[ωB97X-D3(BJ)] gaseous Ru(C4H6)(CO)2⁻, doublet, anion of: (butadiene)dicarbonylruthenium: Hirshfeld charge on Ru = 0.17 e, Hirshfeld charge on the butadiene ligand = -0.59 e, Hirshfeld charge per carbonyl ligand = -0.30 e, Hirshfeld Nα − Nβ for the Ru atom = 0.58, Hirshfeld spin population on the butadiene ligand = 0.16, Hirshfeld spin population per carbonyl ligand = 0.13
[r²SCAN] cubic AsB (space group F-43m), in tension along [100], other stresses relaxed: lateral strain in the [010] direction at 1% elongation = -0.2 %, lateral strain in the [010] direction at 2.5% elongation = -0.4 %, lateral strain in the [010] direction at 5% elongation = -0.8 %, lateral strain in the [010] direction at 7.5% elongation = -1.0 %, lateral strain in the [010] direction at 10% elongation = -1.2 %, lateral strain in the [010] direction at 12.5% elongation = -1.3 %
[PBE0-D3(BJ)//ωB97X-D3(BJ)] gas-phase dissociation SiI(OMe)3 → Si(OMe)3 + I (remark: not checked against measurements): bond dissociation energy (BDE) at 0 K = 3.57 eV
[scalar-relativistic r²SCAN] isolated neutral Se–I diatomic system, lowest electronic state found, spin-unrestricted: number of unpaired electrons (nα − nβ) at r = 1.3 Å = 1, number of unpaired electrons (nα − nβ) at r = 1.4 Å = 1, number of unpaired electrons (nα − nβ) at r = 1.5 Å = 1, number of unpaired electrons (nα − nβ) at r = 1.6 Å = 1, number of unpaired electrons (nα − nβ) at r = 1.8 Å = 1, number of unpaired electrons (nα − nβ) at r = 2 Å = 1
[RPBE//rev-vdW-DF2] adsorbed MoCl on Si-terminated Mo3Si(110) (remark: the same calculation in rev-vdW-DF2 missed its lab check): formation energy referenced to solid Mo and gas-phase HCl and H2 = -0.65 eV
[r²SCAN] cubic W (space group Im-3m), interstitial P diffusion, at the highest saddle for diffusion in three dimensions, P next to 6 W: P Bader charge = -0.96 e, phosphorus atomic volume V from Bader partitioning = 12.8 Å3
[r²SCAN-D4//PBE0-D3(BJ)] gas-phase reaction WCl → W + Cl (remark: a ground state's spin is unsure): bond dissociation enthalpy at 298 K = 409.9 kJ mol⁻¹
[optB88-vdW//rev-vdW-DF2] MoH* → Mo* + H* on Mo(110) (remark: the same calculation in rev-vdW-DF2 missed its lab check): Ea from the adsorbed reactant = 0.12 eV